We ran r2SCAN meta-GGA on tetragonal LiUAsN in P4/nmm and found that its average volume per atom is 16.1 A^3/atom.
When orthorhombic Cu4Au3Ga in Immm is calculated with r2SCAN meta-GGA, the average volume per atom is 14.3 A^3/atom.
We ran r2SCAN meta-GGA on tetragonal Hf2CoZn in P4/mmm and found that its average volume per atom is 16.9 A^3/atom.
When tetragonal Ti3Ge in I-4 is calculated with r2SCAN meta-GGA, the average volume per atom is 16.7 A^3/atom.
We ran r2SCAN meta-GGA on tetragonal Cu5Ag4 in I4/mmm and found that its average volume per atom is 14.1 A^3/atom.
When tetragonal Y4MgIn3 in I4/mmm is calculated with r2SCAN meta-GGA, the average volume per atom is 26.5 A^3/atom.
When orthorhombic YIrAl2 in Cmcm is calculated with r2SCAN meta-GGA, the average volume per atom is 19.1 A^3/atom.
When orthorhombic La3Ni8Zn3 in Immm is calculated with r2SCAN meta-GGA, the average volume per atom is 16.6 A^3/atom.